Calculated properties

r2SCAN meta-GGA gives hexagonal Sc₆NiBi₂ (No. 189) a principal component of the electric field gradient at the nickel site of 4.76 ×10²¹ V/m², a η_Q(Ni) of 0.00, a Ni NQCC (absolute value) of 18.7 MHz, a position of the highest-frequency peak in the nickel NQR spectrum of 9.33 MHz, a principal component of the electric field gradient at the bismuth site of -2.98 ×10²¹ V/m² and a η_Q(Bi) of 0.00.